{"compound": "an intermediate of the gas-phase protolysis Ta(OH)2I3 + H2O → Ta(OH)3I2 + HI", "system": "singlet, whose only reacting bonds are the old H-O and the new Ta-O", "method": "ωB97X-D3(BJ)", "Ta–I distance (bond broken in the reaction) [Å]": 4.32, "tantalum-iodine bond order from Mayer analysis for the bond that the reaction breaks": 0.05, "H–O distance (bond broken in the reaction) [Å]": 1.06, "hydrogen-oxygen bond order from Mayer analysis for the bond that the reaction breaks": 0.70, "d(Ta–O) for the bond formed by the reaction [Å]": 2.14, "Ta-O MBO (bond formed on reaction)": 0.57}
{"compound": "pre-reactive complex for the protonolysis reaction TaI5 + CH3CH2OH → Ta(CH3CH2O)I4 + HI in the gas phase", "system": "spin singlet", "method": "ωB97X-D3(BJ)", "Ta–I distance (bond broken in the reaction) [Å]": 2.70, "tantalum-iodine bond order from Mayer analysis for the bond that the reaction breaks": 1.12, "H–O distance (bond broken in the reaction) [Å]": 0.97, "hydrogen-oxygen bond order from Mayer analysis for the bond that the reaction breaks": 0.92, "d(Ta–O) for the bond formed by the reaction [Å]": 2.28, "Ta-O MBO (bond formed on reaction)": 0.34}
{"compound": "TaCl3I2 + HI → TaCl2I3 + HCl (gas-phase protonolysis)", "method": "ωB97X-D3(BJ)", "Ta-I bond length in the first product (bond formed by the reaction) [Å]": 2.61, "BO_Mayer(Ta–I) of the new bond in product 1": 1.25, "Hirshfeld charge q(Ta) in the first product [e]": 0.42, "new H–Cl bond length in the second product [Å]": 1.28, "second-product Mayer bond order for the newly created H–Cl bond": 0.99}